Simulation summary

Q: What does r2SCAN-D4//ωB97X-D3(BJ) give for the gas-phase dissociative ionization e⁻ + SnH(CF3) → Sn(CF3) + H⁺ + 2 e⁻ (remark: not checked against measurements)?
A: The thermochemical threshold energy at 0 K is 16.14 eV.

Task: estimate the ωB97M-V//ωB97X-D3(BJ) result for the gas-phase protolysis Pt(CH3)2(cod) + HI → Pt(CH3)(cod)I + CH4 (cod: 1,5-cyclooctadiene).
Answer: Eckart tunneling factor at the highest transition state (100 °C) 2.2, Eckart tunneling factor at the highest transition state (200 °C) 1.6, Eckart tunneling factor at the highest transition state (300 °C) 1.4 and Eckart tunneling factor at the highest transition state (400 °C) 1.3

Task: estimate the ωB97M-V//ωB97X-D3(BJ) result for the gas-phase dissociation pyrrolidine⁺ → NC4H8⁺ (rearranged) + H (remark: not checked against measurements).
Answer: dissociation energy at 0 K 1.16 eV

Q: What does rev-vdW-DF2 give for SiClI/MoSi$_2$(10$\bar{1}$1) (hexagonal phase, Si termination) (remark: this method missed its lab check; the surface itself rearranges)?
A: The formation energy (against HCl(g), SiH4(g), HI(g) and H2(g)) is -2.73 eV.